* HBr/AlN(10-10) (1.1 molecules nm⁻² adsorbed on the clean surface), 0.93 nm² cell: RPBE//r²SCAN+rVV10 shift of the vacuum level from the unmodified surface (against the potential deep in the slab) 0.59 eV
* Si(111):H, one H on each top Si atom, after substituting Cl for 7.8 H per nm², 1.15 nm² cell: RPBE//r²SCAN+rVV10 (remark: r2SCAN+rVV10 missed its lab check on level shifts) shift of the vacuum level from the unmodified surface (against the potential deep in the slab) 1.02 eV
* restructured hexagonal La2O3(0001) surface, hydroxylated with OH groups, onto which 6.7 HF per nm² have been adsorbed, 1.20 nm² cell: HSE06//r²SCAN+rVV10 (remark: a rebuilt layer, which a real surface needn't reach) shift of the vacuum level from the unmodified surface (against the potential deep in the slab) 1.09 eV
* (0001) surface of β-Si3N4 at initial F and NH coverages of 6.0 and 6.0 nm⁻², respectively, after substitution of 3 F for each of 0.7 N atoms per nm², 1.50 nm² cell: RPBE//r²SCAN+rVV10 (remark: a rebuilt layer, which a real surface needn't reach) shift of the vacuum level from the unmodified surface (against the potential deep in the slab) 0.21 eV
* fluorinated (110) face of rutile-phase SnO2 carrying 4.7 terminal and 4.7 bridging fluorine atoms per square nanometer, after exchange of 4.7 oxygen atoms per square nanometer for 2 F apiece, 1.29 nm² cell: HSE06//r²SCAN+rVV10 (remark: a rebuilt layer, which a real surface needn't reach; sensitive to the slab's thickness) shift of the vacuum level from the unmodified surface (against the potential deep in the slab) 0.70 eV
* initially clean anatase TiO2(101) after adsorption of 5.2 HBr/nm², 1.16 nm² cell: rev-vdW-DF2//r²SCAN+rVV10 shift of the vacuum level from the unmodified surface (against the potential deep in the slab) 0.66 eV
* initially bare amorphous InGaZnO4, after adsorbing 0.9 HF per nm², 1.16 nm² cell: rev-vdW-DF2//r²SCAN+rVV10 (remark: one patch of a glass that a learned potential made) shift of the vacuum level from the unmodified surface (against the potential deep in the slab) -0.53 eV
* HBr/MgO(100) (0.7 molecules nm⁻² adsorbed on the clean surface), 1.41 nm² cell: HSE06//r²SCAN+rVV10 shift of the vacuum level from the unmodified surface (against the potential deep in the slab) 1.03 eV
* initially bare amorphous Al2O3 surface at an adsorbed HCl coverage of 2.7 nm⁻², 1.11 nm² cell: rev-vdW-DF2//r²SCAN+rVV10 (remark: a rebuilt layer, which a real surface needn't reach; one patch of a glass that a learned potential made) shift of the vacuum level from the unmodified surface (against the potential deep in the slab) 0.04 eV
* initially bare wurtzite ZnO(10-10), after replacing 6.0 O per nm² by 2 F each, 1.34 nm² cell: HSE06//r²SCAN+rVV10 shift of the vacuum level from the unmodified surface (against the potential deep in the slab) 1.48 eV
* hydroxylated (-111)-oriented monoclinic ZrO2 with 4.5 bridging OH nm⁻², plus 4.5 adsorbed HF nm⁻², 1.33 nm² cell: r²SCAN+rVV10 (remark: a rebuilt layer, which a real surface needn't reach) shift of the vacuum level from the unmodified surface (against the potential deep in the slab) 0.65 eV
* initially bare Si0.5Ge0.5(100), with buckled dimers (p(2×2)), after adsorbing 0.8 HCl per nm², 1.23 nm² cell: HSE06//r²SCAN+rVV10 (remark: one random arrangement of the alloy; r2SCAN+rVV10 missed its lab check on level shifts) shift of the vacuum level from the unmodified surface (against the potential deep in the slab) 0.12 eV
* GaN(0001) surface precovered with 3/4 ML OH and 1/4 ML H2O atop Ga, with 3.8 HCl per nm² then adsorbed, 1.05 nm² cell: RPBE//r²SCAN+rVV10 (remark: a rebuilt layer, which a real surface needn't reach; the polar slab has an unscreened field; the starting surface has a lower form) shift of the vacuum level from the unmodified surface (against the potential deep in the slab) 1.56 eV
* bixbyite In2O3(111) slab with 6.8 H adatoms per nm² on its originally bare surface, 1.78 nm² cell: HSE06//r²SCAN+rVV10 (remark: a rebuilt layer, which a real surface needn't reach; electrons probably enter the slab's conduction band, so it's sensitive to the cell and method; its electronic state is in doubt) shift of the vacuum level from the unmodified surface (against the potential deep in the slab) -0.94 eV
* HCl/m-HfO2(-111) at a coverage of 1.5 HCl per nm², starting from the clean surface, 1.31 nm² cell: HSE06//r²SCAN+rVV10 shift of the vacuum level from the unmodified surface (against the potential deep in the slab) 0.08 eV
* 4H-SiC(0001) with 1 ML of OH atop Si, after OH-to-F exchange at 12.2 sites per nm², 0.98 nm² cell: RPBE//r²SCAN+rVV10 (remark: a rebuilt layer, which a real surface needn't reach; on the hexagonally stacked one of this polytype's two terraces; r2SCAN+rVV10 missed its lab check on level shifts; the starting surface has a lower form) shift of the vacuum level from the unmodified surface (against the potential deep in the slab) 2.48 eV
* α-cristobalite SiO2(101) with 4.9 F per nm², after adsorbing 0.6 HF per nm², 1.63 nm² cell: RPBE//r²SCAN+rVV10 (remark: a rebuilt layer, which a real surface needn't reach) shift of the vacuum level from the unmodified surface (against the potential deep in the slab) -0.23 eV
* (111)-oriented bixbyite Y2O3 hydroxylated to 3.1 bridging OH per nm² and then covered with 3.1 adsorbed HF per nm², 1.94 nm² cell: rev-vdW-DF2//r²SCAN+rVV10 (remark: a rebuilt layer, which a real surface needn't reach) shift of the vacuum level from the unmodified surface (against the potential deep in the slab) -0.40 eV
* originally adsorbate-free Ge(100) with buckled dimer rows in p(2×2) order, with 12.5 N nm⁻² added by adsorption, 1.28 nm² cell: RPBE//r²SCAN+rVV10 (remark: a rebuilt layer, which a real surface needn't reach; r2SCAN+rVV10 missed its lab check on level shifts) shift of the vacuum level from the unmodified surface (against the potential deep in the slab) 0.11 eV
* a rearranged form of amorphous Ta2O5 with OH, after adsorbing 4.7 HF per nm², 1.27 nm² cell: HSE06//r²SCAN+rVV10 (remark: a rebuilt layer, which a real surface needn't reach; one patch of a glass that a learned potential made) shift of the vacuum level from the unmodified surface (against the potential deep in the slab) 0.94 eV
* HF/GaAs(110) (2.2 molecules nm⁻² adsorbed on the clean surface), 1.35 nm² cell: r²SCAN+rVV10 (remark: this method missed its lab check on level shifts) shift of the vacuum level from the unmodified surface (against the potential deep in the slab) 0.57 eV